Calculations on MnB3 [C2/m, monoclinic] with MACE-MPA-0 (machine-learned potential) yield an E_form of -0.29 eV per atom. Calculations on Mg10SeSTe8 [C222, orthorhombic] with PET-OMat-S+D3(BJ) (machine-learned potential) yield an E_form of -0.90 eV per atom. Calculations on CdGeTeO6 [P312, trigonal] with r2SCAN+rVV10 yield an E_form of -1.51 eV per atom. Calculations on Mg3Zr2TaZn3Sn3 [P-1] with r2SCAN yield an E_form of -0.18 eV per atom. With r2SCAN+SOC, we obtain for HfZn3Al3 [R-3m, rhombohedral] an E_form of -0.15 eV per atom. With PBEsol, we obtain for Li4Mg4Bi3As [P-43m, cubic] an E_form of -0.49 eV per atom. With WC, we obtain for FeCo5Al6 [Cmmm, orthorhombic] (remark: doubtful: it includes the strain energy of another functional's geometry) an E_form of -0.55 eV per atom. Calculations on Ta6CrGa [Pm-3, cubic] with r2SCAN yield an E_form of -0.06 eV per atom. Calculations on Cu2HfS3 [C2/m, monoclinic] with PET-MAD-S 1.6+D3(BJ) (machine-learned potential) yield an E_form of -1.08 eV per atom. With r2SCAN, we obtain for Ni7RuSi12 [C222] an E_form of -0.14 eV per atom. Calculations on Hf2Ni2Sn [P4_2/mnm, tetragonal] with SevenNet-l3i5 (machine-learned potential) yield an E_form of -0.59 eV per atom. Calculations on Ir3PtCu4 [C2/m, monoclinic] with PET-OMAD-S (machine-learned potential) yield an E_form of 0.13 eV per atom. Calculations on Sc2NO [C2/c, monoclinic] with PBEsol yield an E_form of -2.68 eV per atom. With rev-vdW-DF2, we obtain for AgGaP2S6 [C2, monoclinic] an E_form of -0.40 eV per atom. With PBEsol, we obtain for PtSi4P4 [P1] an E_form of -0.29 eV per atom. With PBEsol, we obtain for CoAg [P-3m1, trigonal] an E_form of 0.37 eV per atom.